Calculated properties

Q: What does r2SCAN+rVV10//rev-vdW-DF2 give for SiHBr* → SiBr* + H* on Si-terminated ZrSi2(021) (c < a < b) (remark: the same calculation in rev-vdW-DF2 missed its lab check)?
A: The activation barrier relative to the adsorbed reactant is 0.30 eV.

Q: What does rev-vdW-DF2//r2SCAN+rVV10 give for the etch step (*Ge)(*Si)(*SiH)Ge(OH) + H2O(g) → (*Si)(*SiH)Ge(OH)2 + *GeH (H2O breaking the Ge-Ge back bond) on (2×1) Si0.5Ge0.5(100) with one hydrogen atom chemisorbed on each atom of the surface dimers (initial Ge coordination: O 1.81, Si 2.40, Si 2.47, Ge 2.45 Å, 2.45 Å bond broken, cell area 1.22 nm²) (remark: not checked against measurements; one random arrangement of the alloy)?
A: The adsorption energy E_ads before reaction (negative = exothermic) is -0.46 eV and the relative energy of the product (separated reactants = 0) is 0.57 eV.

Q: What does HSE give for the H-decorated N vacancy close to the interface of Si3N4 on Si(001) (distance from interface 1 into the amorphous Si3N4: 0.3 Å) (remark: one site in one model; the defect moves or rebonds away from this site; includes a wider rearrangement of the stack; its depth differs with its charge; not checked against measurements)?
A: The H detachment energy to a free atom (electron chemical potential at the Si conduction band bottom, positive if bound) is 1.77 eV.

Task: estimate the DD-PBE0 on HSE06 geometries result for the Cr_i-In_Si complex in diamond cubic Si (charge +1, spin 2, about Cs symmetry, nucleus: Si with 4 Si at 2.32 to 2.42 Å and 1 Cr at 2.52 Å, 2.52 Å from the atom with the most spin, mean of 2 alike).
Answer: net spin within the atom's Voronoi cell 0.076 electrons

Q: What does RPBE//rev-vdW-DF2 give for SiH3 on Si-terminated NiSi2(111) with a preadsorbed CH3 density of 5.2 × 10¹⁴ cm⁻² (1.15 nm² of surface per periodic cell) (remark: the same calculation in rev-vdW-DF2 missed its lab check on clean surfaces)?
A: The E_f (vs. SiH4(g), H2(g)) is 0.20 eV and the change in adsorbate binding energy from the clean surface (positive = weakened, negative = strengthened) is 0.49 eV.

Task: estimate the RPBE//rev-vdW-DF2 result for CH3N(CH3)CH2CH* → N(CH3)2* + CH2CH* on the Ni/Si-terminated NiSi(010) surface (b < a < c).
Answer: activation barrier relative to the adsorbed reactant 0.99 eV

Q: What does HSE06 on r2SCAN geometries give for a Ga atom (bonded to 4 O at 1.81 to 1.87 Å) (the 3rd highest in coupling of 3 such) in amorphous oxide of Ga and Zn in the atomic ratio 1:5 (non-defective cell, melt-quench realization 6) (remark: such values missed their lab check; a learned potential made the glass)?
A: The nuclear quadrupole coupling constant C_Q of ⁷¹Ga is -15.9 MHz.

Q: What does rev-vdW-DF2 give for the loss of one H atom from adsorbed (CH3)2NNH2 to the Rh(111) surface, leaving CH3N(CH2)NH2* and H*, at a CO precoverage of 9.9 per nm² (1.01 nm² of surface per periodic cell) (remark: the layer rearranges into a higher form than its reference, and a lower one may exist)?
A: The C–H distance in the transition state, breaking bond is 1.72 Å, the ν_imag of the transition state (magnitude, slab frozen) is 798 cm-1, the q_ads(TS), net Bader charge is 0.68 e and the zero-point vibrational energy correction to the forward reaction barrier is -0.23 eV.

Q: What does r2SCAN+rVV10 give for the reaction N-Ta(NtBu)(NEt2)2* + H → N-Ta(NtBu)(NEt2)* + HNEt2 (ligand's removal by a hydrogen atom; following N-H* + Ta(NtBu)(NEt2)3 → N-Ta(NtBu)(NEt2)2* + HNEt2; the grafted Ta is bonded to one N of the surface) on TaN(0001) (θ phase), NH-terminated with every next-layer N site filled by NH (cell cross-section 0.89 nm² parallel to the surface) (remark: not checked against measurements; its electronic state is in doubt)?
A: The transition state energy with respect to the isolated reactants is -0.19 eV and the E_b,rev referenced to the adsorbed products is 2.93 eV.

Task: estimate the r2SCAN+rVV10 on r2SCAN geometries result for interstitially incorporated Rh in amorphous SrTiO3 (in charge state +1, E_F = (E_VBM + E_CBM)/2, averaged over the most favourable site per cell) (remark: not checked against measurements; a learned potential made the glass).
Answer: E_sol vs. bulk Rh 1.27 eV and solution energy referenced to the isolated Rh atom -4.52 eV

Q: What does LC-ωPBE-D3(BJ)/SMD//B3LYP-D4 give for Ti–O bond cleavage by H3PO4 in the titanium silicate cluster model TiF3-OSi(OH)3 in aqueous solution (pathway with the entering group first bound to the metal, at 1 M etchant with 3 more explicit waters) (remark: this method missed its lab check; the change with temperature is unreliable; the metal has fewer neighbors than in many solids, so may react far more easily than its film; the metal may hold too few waters; ωB97M-V's barriers on metals are below measured ones; forms with a further bridge, which can be much lower, were left out)?
A: The log10(k_Eyring/s⁻¹) per bond at 80 °C with 1 mol/L etchant is 5.7 and the log10(k_Eyring/s⁻¹) per bond at 160 °C with 1 mol/L etchant is 7.0.

Q: What does CCSD(T)//ωB97X-D3(BJ) give for the gas-phase dissociative ionization e⁻ + AlCl3(py) → AlCl3⁺ + pyridine + 2 e⁻ (py: pyridine) (remark: not checked against measurements)?
A: The thermochemical reaction threshold ΔE(0 K) is 13.31 eV.

Task: estimate the r2SCAN-D4 on a saddle from the learned potential OrbMol-v2 result for the gas-phase oxidative addition W(CO)5 + GeH4 → WH(GeH3)(CO)5 (remark: not checked against measurements; DFT didn't confirm this saddle).
Answer: zero-point-exclusive TS energy relative to the reactants at infinite separation (S = 0 path, elementary step 2 of 2) 174.2 kJ mol⁻¹

Q: What does r²SCAN give for the V_Ga-Mg_Ga complex in ZB GaAs (in the q = -2 charge state)?
A: The Bader charge of one As atom 1.5 Å from the defect center is -0.62 e, the mean QTAIM charge q(As) of 2 atoms 2.9 Å from the centre of the defect is -0.57 e, the mean QTAIM charge q(As) of 2 atoms 3.3 Å from the centre of the defect is -0.95 e, the mean QTAIM charge q(Ga) of 2 atoms 3.4 Å from the centre of the defect is 0.61 e, the mean QTAIM charge q(Ga) of 2 atoms 3.5 Å from the centre of the defect is 0.64 e and the Bader charge of one As atom 3.7 Å from the defect center is -0.41 e.

Task: estimate the ωB97X-D3(BJ) result for the reactant complex of the gas-phase ligand exchange Ir(acac)(cod) + Al(CH3)3 → Ir(CH3)(cod) + Al(acac)(CH3)2 (singlet; acac: acetylacetonate, cod: 1,5-cyclooctadiene).
Answer: relative entropy at 298 K and 1 bar (vs. separated reactants) -180.0 J/(mol K) and Hirshfeld fragment charge (first reactant) 0.33 e

Q: What does ωB97X-D3(BJ) give for the transition state for the gas-phase protolysis reaction Hf(CH3O)4 + CH3CH2OH → Hf(CH3CH2O)(CH3O)3 + CH3OH (along the singlet reaction coordinate)?
A: The breaking Hf–O bond length is 2.18 Å, the Mayer bond order (MBO) of the Hf–O bond being broken is 0.53, the breaking H–O bond length is 1.20 Å, the Mayer bond order (MBO) of the H–O bond being broken is 0.49, the d(Hf–O) of the forming bond is 2.19 Å and the forming-bond Hf-O Mayer BO is 0.52.

Q: What does r2SCAN+rVV10//rev-vdW-DF2 give for the conversion of (acac)Al(CH3CH(CH2)CH3)2* to (acac)Al(CH3CH(CH2)CH3)* plus CH3CH(CH2)CH3* on RuAl(110) terminated by both Al and Ru atoms (acac: acetylacetonate) (remark: the same calculation in rev-vdW-DF2 missed its lab check; the slab's lower magnetic state isn't used)?
A: The activation barrier relative to the adsorbed reactant is 0.67 eV and the energy of the activated complex relative to the reactant in the gas phase is -2.24 eV.

Q: What does r²SCAN give for substitutional Mg on the Ga site near the interface of Si3N4 on the polar faces of Al0.25Ga0.75N (in the Al0.25Ga0.75N layer, 3.1 Å from its metal-polar (0001) boundary with Si3N4 (interface 1)) (remark: one site in one model; shallow levels aren't counted)?
A: The thermodynamically stable charge state for all Fermi levels in the Al0.25Ga0.75N gap is -1 e.

Task: estimate the rev-vdW-DF2//r2SCAN+rVV10 result for the etch step *GeCl2 + HCl(g) → *GeCl2-Cl + H (on 1 O) (HCl splitting its H-Cl bond; once the site has reacted with 2 HCl) on clean (110) face of GeO2 in the tetragonal rutile structure (computational cell spanning 1.07 nm² in the surface plane) (remark: not checked against measurements; sensitive to the slab's thickness).
Answer: adsorption energy E_ads before reaction (negative = exothermic) -0.47 eV

Q: What does ωB97M-V//ωB97X-D3(BJ) give for the product complex of the gas-phase ligand exchange Hf(N(CH3)2)3Cp + Al(CH3)3 → Hf(N(CH3)2)2(CH3)Cp + Al(N(CH3)2)(CH3)2 (in the singlet electronic state) (remark: not checked against measurements)?
A: The enthalpy relative to the separated reactants at 298 K is -139.1 kJ mol⁻¹.

Task: estimate the DD-RSH-CAM result for Ni_i in 2H-MoS2 (P6_3/mmc, no. 194) (remark: a lower state may be missing; less sure for a partly filled d or f shell; a charge may not be stable; this method missed its lab check).
Answer: (+2/+1) CTL below the CBM 0.41 eV and donor ionization energy (+1/0) 0.22 eV

Q: What does binary-encounter-Bethe (BEB) theory on G0W0 levels//ωB97X-D3(BJ) give for gaseous HfCp(NH2) (name: amido(cyclopentadienyl)hafnium) (remark: not checked against measurements; spin-contaminated)?
A: The electron-impact ionisation rate coefficient for Maxwellian electrons at kT = 2 eV is 3.1e-15 m³/s, the electron-impact ionisation rate coefficient for Maxwellian electrons at kT = 3 eV is 1.3e-14 m³/s, the electron-impact ionisation rate coefficient for Maxwellian electrons at kT = 5 eV is 5.3e-14 m³/s and the electron-impact ionisation rate coefficient for Maxwellian electrons at kT = 10 eV is 1.9e-13 m³/s.

Task: estimate the BEEF-vdW on rev-vdW-DF2 geometries result for an ordered monolayer of the sulfonic acid C12H26O3S (R-SO3H → RSO3* + H*, R = dodecyl, H* on a surface anion) on bare tetragonal SrTiO3(001), TiO2-ended (remark: not checked against measurements; a small difference, which magnifies errors).
Answer: grafting energy per additional molecule between grafting densities of 2.20 and 3.30 nm⁻² (negative = favourable) -3.2 eV and grafting energy per additional molecule between grafting densities of 3.30 and 4.95 nm⁻² (negative = favourable) -0.7 eV

Task: estimate the r2SCAN+rVV10//rev-vdW-DF2 result for CH3CH(CH3)OH adsorbed on Ir(111) precovered with 1.9 (MeCp) per nm² (1.61 nm² cell) (remark: the same calculation in rev-vdW-DF2 missed its lab check on clean surfaces; the clean surface's cell may differ in width; it binds differently on the clean surface).
Answer: change in adsorbate binding energy from the clean surface (positive = weakened, negative = strengthened) 0.34 eV

Task: estimate the r2SCAN+rVV10 result for the reaction O-H* + O-Pd(hfac)* → (O)2Pd* + Hhfac (later ligand exchange; following O-H* + Pd(hfac)2 → O-Pd(hfac)* + Hhfac; the grafted Pd is bonded to one O and one OH of the surface) on amorphous SiO2 with 4.1 OH per nm² (1.45 nm² cell) (remark: may be largely strain; one patch of a glass that a learned potential made).
Answer: highest occupied level of the slab relative to the vacuum level after the reaction and removal of any gaseous product -6.93 eV, lowest unoccupied orbital energy of the slab on the vacuum scale after the step, once any gaseous product has left -5.74 eV and Δμ_⊥ per cell after the step vs. the surface before it (positive outward, any gas product removed) 0.26 e Å

Q: What does DD-PBE0 on HSE06 geometries give for Fe on Ga's site next to Li on Ga's site in wurtzite GaN (P63mc) (charge -1, spin 3, about Cs symmetry, nucleus: Li with 3 N at 1.96 to 2.00 Å, part of the defect, 3.21 Å from the atom with the most spin) (remark: a state with opposed spins is lower; not HSE06's ground state)?
A: The ⁷Li Fermi contact coupling A_iso is -0.05 MHz, the axial component b of the ⁷Li hyperfine tensor (A∥ = A_iso + 2b) is -0.66 MHz, the ⁷Li quadrupolar coupling constant C_Q is -0.34 MHz and the net spin within the atom's Voronoi cell is 0.034 electrons.

Task: estimate the r2SCAN+rVV10//rev-vdW-DF2 result for the reaction N(CH3)3* → CH3N(CH2)CH3* + H* on Al-terminated D023-ZrAl3(110) (remark: the same calculation in rev-vdW-DF2 missed its lab check).
Answer: activation barrier relative to the adsorbed reactant 1.53 eV and energy of the activated complex relative to the reactant in the gas phase 0.28 eV

Task: estimate the r2SCAN+rVV10 result for RuCp2 adsorbed on bare β-Mo2N(001) (coverage 0.69 per nm², intact) (remark: partly dissociated, with a bond stretched by over 18%; the surface is metastable, as it has a lower form).
Answer: change in surface work function due to the adsorbate -0.27 eV

Task: estimate the HSE result for the Zr_Al-Ti_Al complex in wurtzite AlN (P6_3mc, no. 186) (charge +1, spin 1/2, about Cs symmetry, nucleus: Zr with 5 N at 2.03 to 2.87 Å, part of the defect, 3.12 Å from the atom with the most spin) (remark: not checked against measurements).
Answer: ⁹¹Zr nuclear quadrupole coupling constant (NQCC) -21.3 MHz and nuclear quadrupole coupling asymmetry η 0.47

Task: estimate the PBEsol on HSE06 geometries result for the Li_i-Mg_Hf complex in monoclinic HfO2 (charge 0, spin 1/2, about C1 symmetry, nucleus: O with 1 Li at 2.01 Å, 2 Hf at 2.03 to 2.13 Å and 1 Mg at 2.07 Å, 2.68 Å from the atom with the most spin) (remark: this charge is never the stable one).
Answer: ¹⁷O Fermi contact term -6.56 MHz, ¹⁷O dipolar hyperfine coupling T (A∥ = a_iso + 2T) -11.4 MHz and net spin within the atom's Voronoi cell 0.074 electrons

Q: What does r2SCAN molecular dynamics give for a struck As lattice atom in InGaAs2 (CuAu-ordered zinc blende structure, bonded to 2 Ga and 2 In, 144-atom cell at 0 K, kicked along [1 -0.15 -0.7], 42° from pointing at a bonded neighbour, on a line that passes 1.1 Å from the As atom 4.2 Å ahead, one trajectory after a recoil of 15.7 eV)?
A: The time of maximum E_pot is 252.9 fs, the recoil atom displacement at peak potential energy is 4.93 Å, the minimum As–As distance reached in the cell is 2.00 Å, the d_min(As–Ga) reached in the cell is 2.19 Å, the d_min(As–In) reached in the cell is 2.04 Å and the minimum Ga–Ga distance reached in the cell is 3.43 Å.

Task: estimate the HSE06 on r2SCAN geometries result for a Ga atom (bonded to 4 O; 3.05 Å from the defect) at an O vacancy (charge +2; the missing O was bonded to 3 Ga; nearest metals Ga at 2.3 Å, Ga at 2.3 Å, Ga at 2.9 Å, Zn at 3.0 Å and Ga at 3.0 Å) in amorphous 1:4:1 indium-gallium-zinc oxide (remark: such values missed their lab check; a learned potential made the glass; includes a lasting rearrangement of the glass).
Answer: nuclear quadrupole coupling constant C_Q of ⁷¹Ga -17.4 MHz